We ran r²SCAN ΔSCF on r²SCAN+rVV10 geometries on a Cl atom (in Cl3Hf; bonded to Hf) of the adsorbed product of the step HfCl4 → HfCl3* + Cl* on O(2×1)/Mo(110) with threefold-hollow adsorption at θ_O = 0.5 (adsorbate coverage of 0.89 per nm²) (remark: not checked against measurements; the product may have lower forms) and found that its core-level Cl 2p3/2 binding-energy shift (relative to Cl bonded to Hf in gaseous HfCl4, after adding the adsorbate-free surface's work function) is -2.02 eV, its initial-state part of the Cl 2p3/2 shift (relative to Cl bonded to Hf in gaseous HfCl4, after adding the adsorbate-free surface's work function) is -0.32 eV and its final-state (screening) part of the Cl 2p3/2 shift (relative to Cl bonded to Hf in gaseous HfCl4, after adding the adsorbate-free surface's work function) is -1.70 eV.
We ran PBEsol ΔSCF on r²SCAN+rVV10 geometries on a Cl atom (in Cl3MoO; bonded to Mo, and to Ru of the surface; one of 2 alike) of reacted MoOCl4 (split into Cl3MoO (on O and Ru) and Cl (on Ru)) on Ru(0001), with a quarter layer of O in hcp hollows (2×2) (coverage 0.99 per nm²) (remark: not checked against measurements; other products may be lower) and found that its core-level Cl 2p3/2 binding-energy shift (relative to Cl bonded to Mo in gaseous MoOCl4, after adding the adsorbate-free surface's work function) is -2.09 eV.
We ran PBEsol ΔSCF on r²SCAN+rVV10 geometries on a Cl atom (bonded to 3 Rh of the surface) of the adsorbed product of the step MoCl5 → MoCl4* + Cl* on bare Rh(111) (coverage 1.01 per nm²) (remark: not checked against measurements; the product may have lower forms) and found that its core-level Cl 2p3/2 binding-energy shift (relative to Cl bonded to H in gaseous HCl, after adding the adsorbate-free surface's work function) is -3.45 eV.
We ran PBEsol ΔSCF on r²SCAN+rVV10 geometries on a Cl atom (bonded to Si; accepting 2 H bonds from O; one of 2 alike) of intact adsorbed Si2Cl6 on hydroxylated α-Al$_2$O$_3$(0001) termination with 15.3 μ-OH/nm² (adsorbate coverage of 0.73 per nm²) (remark: not checked against measurements; partly dissociated, with a bond stretched by over 18%; a bond of the surface opens) and found that its core-level Cl 2p3/2 binding-energy shift (relative to Cl bonded to Si in gaseous Si2Cl6) is -4.14 eV.
We ran HSE06 ΔSCF on r²SCAN+rVV10 geometries on a Cl atom (in Cl3HMo; bonded to Mo; accepting 2 H bonds from O; one of 3 alike) of the adsorbed product of the step O-MoCl4* + AlHMe2 → O-MoHCl3* + AlMe2Cl (earlier: MoCl5 binds at O-H and loses Cl as HCl) on SiO$_2$(101) (α-cristobalite, single SiOH: 4.9 nm⁻²) (adsorbate coverage of 0.61 per nm²) (remark: not checked against measurements; the product may have lower forms) and found that its core-level Cl 2p3/2 binding-energy shift (relative to Cl bonded to H in gaseous HCl) is -2.15 eV.
When a Cl atom (bonded to Al, and to Ir of the surface) of intact adsorbed AlMeCl2 on adsorbate-free Ir(111) (adsorbate coverage of 0.98 per nm²) is calculated with r²SCAN ΔSCF on r²SCAN+rVV10 geometries (remark: not checked against measurements), the core-level Cl 2p3/2 binding-energy shift (relative to Cl bonded to Al in gaseous AlMeCl2, after adding the adsorbate-free surface's work function) is -1.82 eV, the initial-state part of the Cl 2p3/2 shift (relative to Cl bonded to Al in gaseous AlMeCl2, after adding the adsorbate-free surface's work function) is 1.22 eV and the final-state (screening) part of the Cl 2p3/2 shift (relative to Cl bonded to Al in gaseous AlMeCl2, after adding the adsorbate-free surface's work function) is -3.04 eV.
We ran r²SCAN ΔSCF on r²SCAN+rVV10 geometries on a Cl atom (bonded to Hf, and to Si of the surface; one of 2 alike) of intact adsorbed HfCl4 on bare Si(100) in the p(2×2) buckled-dimer reconstruction (adsorbate coverage of 0.85 per nm²) (remark: not checked against measurements; at best metastable, as a reacted form is lower) and found that its core-level Cl 2p3/2 binding-energy shift (relative to Cl bonded to Hf in gaseous HfCl4) is -1.21 eV, its initial-state part of the Cl 2p3/2 shift (relative to Cl bonded to Hf in gaseous HfCl4) is 0.96 eV and its final-state (screening) part of the Cl 2p3/2 shift (relative to Cl bonded to Hf in gaseous HfCl4) is -2.17 eV.
When a Cl atom (in Cl3Hf; bonded to Hf) of the adsorbed product of the step O-H* + HfCl4 → O-HfCl3* + HCl on hydroxylated monoclinic HfO$_2$ (-111) facet with 2.3 terminal OH and 2.3 μ-OH groups per nm² (adsorbate coverage of 0.76 per nm²) is calculated with PBEsol ΔSCF on r²SCAN+rVV10 geometries (remark: not checked against measurements; the product may have lower forms), the core-level Cl 2p3/2 binding-energy shift (relative to Cl bonded to Hf in gaseous HfCl4) is -2.34 eV.
We ran r²SCAN ΔSCF on r²SCAN+rVV10 geometries on a Cl atom (bonded to Si, and to Ni of the surface) of intact adsorbed Si2Cl6 on bare NiSi (010) substrate (Pnma axes, b < a, c) (adsorbate coverage of 0.89 per nm²) (remark: not checked against measurements; the thin slab distorts; the surface is metastable, as it has a lower form; at best metastable, as a reacted form is lower) and found that its core-level Cl 2p3/2 binding-energy shift (relative to Cl bonded to Si in gaseous Si2Cl6, after adding the adsorbate-free surface's work function) is -1.26 eV, its initial-state part of the Cl 2p3/2 shift (relative to Cl bonded to Si in gaseous Si2Cl6, after adding the adsorbate-free surface's work function) is 0.92 eV and its final-state (screening) part of the Cl 2p3/2 shift (relative to Cl bonded to Si in gaseous Si2Cl6, after adding the adsorbate-free surface's work function) is -2.18 eV.